Zr4Rh12P (space group Im-3m)
functional: DFT (r2SCAN)
imaginary part of the interband dielectric function at 0.5 eV: 66
imaginary part of the interband dielectric function at 0.75 eV: 42
imaginary part of the interband dielectric function at 1 eV: 36
imaginary part of the interband dielectric function at 1.25 eV: 21
imaginary part of the interband dielectric function at 1.5 eV: 22
imaginary part of the interband dielectric function at 2 eV: 28

CoRuP (space group #216)
functional: DFT (r2SCAN)
imaginary part of the interband dielectric function at 0.5 eV: 108
imaginary part of the interband dielectric function at 0.75 eV: 52
imaginary part of the interband dielectric function at 1 eV: 28
imaginary part of the interband dielectric function at 1.25 eV: 18
imaginary part of the interband dielectric function at 1.5 eV: 17
imaginary part of the interband dielectric function at 2 eV: 16

NbNi7As2 (space group #139)
functional: DFT (r2SCAN)
imaginary part of the interband dielectric function at 0.5 eV: 75
imaginary part of the interband dielectric function at 0.75 eV: 62
imaginary part of the interband dielectric function at 1 eV: 38
imaginary part of the interband dielectric function at 1.25 eV: 51
imaginary part of the interband dielectric function at 1.5 eV: 44
imaginary part of the interband dielectric function at 2 eV: 25

Ba3Cu2Ga9 (space group #71)
functional: DFT (r2SCAN)
imaginary part of the interband dielectric function at 0.5 eV: 60
imaginary part of the interband dielectric function at 0.75 eV: 41
imaginary part of the interband dielectric function at 1 eV: 33
imaginary part of the interband dielectric function at 1.25 eV: 35
imaginary part of the interband dielectric function at 1.5 eV: 30
imaginary part of the interband dielectric function at 2 eV: 29

Sc2CrC3 (space group Pbam)
functional: DFT (r2SCAN)
imaginary part of the interband dielectric function at 3 eV: 9.0
imaginary part of the interband dielectric function at 5 eV: 9.2

La2RuZn (space group #11)
functional: DFT (r2SCAN)
imaginary part of the interband dielectric function at 0.5 eV: 70
imaginary part of the interband dielectric function at 0.75 eV: 50
imaginary part of the interband dielectric function at 1 eV: 37
imaginary part of the interband dielectric function at 1.25 eV: 33
imaginary part of the interband dielectric function at 1.5 eV: 29
imaginary part of the interband dielectric function at 2 eV: 24

Ca2Ni5Ga4 (space group #69)
functional: DFT (r2SCAN)
imaginary part of the interband dielectric function at 3 eV: 9.4
imaginary part of the interband dielectric function at 5 eV: 5.9

MgHf2Nb (space group #123)
functional: DFT (r2SCAN)
imaginary part of the interband dielectric function at 3 eV: 15
imaginary part of the interband dielectric function at 5 eV: 11

Sc3Ni2Zn3 (space group #189)
functional: DFT (r2SCAN)
imaginary part of the interband dielectric function at 0.5 eV: 118
imaginary part of the interband dielectric function at 0.75 eV: 85
imaginary part of the interband dielectric function at 1 eV: 41
imaginary part of the interband dielectric function at 1.25 eV: 25
imaginary part of the interband dielectric function at 1.5 eV: 20
imaginary part of the interband dielectric function at 2 eV: 14

Sr2MgReO6 (space group C2/m)
functional: DFT (r2SCAN)
imaginary part of the interband dielectric function at 3 eV: 0.54
imaginary part of the interband dielectric function at 5 eV: 2.7

CrRhO4 (space group #65)
functional: r2SCAN+U
imaginary part of the interband dielectric function at 0.5 eV: 19
imaginary part of the interband dielectric function at 0.75 eV: 13
imaginary part of the interband dielectric function at 1 eV: 14
imaginary part of the interband dielectric function at 1.25 eV: 12
imaginary part of the interband dielectric function at 1.5 eV: 6.8
imaginary part of the interband dielectric function at 2 eV: 3.7

SrPt2B2C (space group #139)
functional: DFT (r2SCAN)
imaginary part of the interband dielectric function at 3 eV: 13
imaginary part of the interband dielectric function at 5 eV: 4.9

Cu2TaF8 (space group #164)
functional: r2SCAN+U
imaginary part of the interband dielectric function at 0.5 eV: 0.00
imaginary part of the interband dielectric function at 0.75 eV: 0.00
imaginary part of the interband dielectric function at 1 eV: 0.00
imaginary part of the interband dielectric function at 1.25 eV: 0.00
imaginary part of the interband dielectric function at 1.5 eV: 0.02
imaginary part of the interband dielectric function at 2 eV: 0.11

Zr7Co2Pd2 (space group #44)
functional: DFT (r2SCAN)
imaginary part of the interband dielectric function at 3 eV: 16
imaginary part of the interband dielectric function at 5 eV: 9.6

B2 CoAl (space group Pm-3m)
functional: DFT (r2SCAN)
imaginary part of the interband dielectric function at 3 eV: 10
imaginary part of the interband dielectric function at 5 eV: 8.3

Tb2Ni2In (space group #127)
functional: DFT (r2SCAN)
imaginary part of the interband dielectric function at 3 eV: 11
imaginary part of the interband dielectric function at 5 eV: 6.7